Computed values

PBE+D3(BJ) predicts that rock-salt SiC [Fm-3m] (remark: doubtful: it includes the strain energy of another functional's geometry) has a relative energy vs. the R3m polymorph of 694.6 meV per atom.